Computed values

magnesium cadmium zinc oxide (Mg2CdZn4O7) [R3m], [0001] axis strained uniaxially by -4.5%; GGA-PBEsol; average electron effective mass: 0.15 m0
SnSeO5 [C2/c]; BEEF-vdW; strong-absorption onset (α = 10 μm⁻¹): 3.567 eV; power reflection coefficient at 589 nm: 11.88 %; index of refraction n for 589 nm light: 2.052; extinction coefficient κ (λ = 589 nm): 0.002; index of refraction n for 193 nm light: 1.842; extinction coefficient κ (λ = 193 nm): 0.635
Cu2C2N2SeO [P3m1]; r²SCAN; formation energy from the elements: 0.07 eV per atom
Sr2Pd3CdBi4 [P-4m2]; GGA-PBEsol; cell volume per atom: 25.9 Å3/atom
niobium molybdenum nitride (NbMoN2) [P-6m2]; RPA@r²SCAN; formation energy from the elements: -0.74 eV per atom
CaY2O4 [Fd-3m], on the lattice of CaLa2O4; MACE-MPA-0+D3(BJ) (machine-learned potential); isotropic aggregate V_P: 5.416 km s⁻¹; polycrystalline shear wave velocity: 3.320 km s⁻¹; elastic Debye temperature θ_D: 412.4 K
copper indium manganese selenide (CuIn4MnSe8) [R3m]; r²SCAN+rVV10; net magnetic moment μ: 0.29 μ_B/atom
Ta2O5 [C2/m], +4.5% shear strain between [001] and [010]; B3LYP; calculated band gap E_g: 5.01 eV [expt.: Ta2O5 (phase not stated): band gap 4.0 eV (n-type)]
cesium cobalt bromide (CsCoBr3) [Pm-3m]; WC (remark: not the ground state); net magnetic moment μ: 0.55 μ_B/atom
Ni2AlIn intermetallic [Pmma]; HSE; cell volume per atom: 15.4 Å3/atom
Ruddlesden-Popper Sr2TiO4 [I4/mmm], +3% uniaxial strain along [110]; HSE03; calculated direct band gap: 3.290 eV
O'3-NaNiO2, (001) in-plane biaxial strain of -1.5%; LDA+U; net magnetic moment μ: 0.25 μ_B/atom
HfPd2In intermetallic [P4/mmm]; SCAN; density of states within about 0.2 eV of the Fermi energy: 0.532 states/eV per atom
lithium yttrium rhodium antimonide (LiYRhSb) [F-43m]; HSE (remark: without LO-TO splitting); top zone-centre optical mode: 342 cm-1
W2Co2Ni3 intermetallic [Cmmm], 120° spin spiral; r²SCAN (remark: doubtful); ΔE with respect to the parallel-spin start: 283.3 meV per Co atom
wolframite-type InVO4; GGA-PBEsol; calculated direct band gap: 1.641 eV
InGa2TeSe2, freestanding sheet, +2% in-plane uniaxial strain perpendicular to the shortest lattice vector; LDA; average electron effective mass: 0.15 m0
MnCoPdAu6 intermetallic [Cm]; r²SCAN+rVV10; net magnetic moment μ: 0.74 μ_B/atom
r-BN, at 6 GPa; rVV10; average electron effective mass: 0.47 m0
ZrTi4Co [P4/mmm]; GGA-PBEsol; calculated band gap E_g: 0.00 eV
C5H3I2N [Fmm2], at 3 GPa; LDA; calculated band gap E_g: 2.36 eV
Ti2TaSn [P42/mmc], +1% biaxial strain in the (001) plane; r²SCAN; strain perpendicular to the (001) plane: -0.686 %
cadmium oxide (CdO) [Fm-3m], [001] axis strained uniaxially by +0.75%; r²SCAN; strain-induced change in total energy: 0.300 meV per atom; σ_uniaxial (tensile > 0): 1.062 GPa
PdAg2Cu3Sn6 [P3m1], +2% uniaxial strain along [0001]; vdW-DF-cx; calculated band gap E_g: 0.00 eV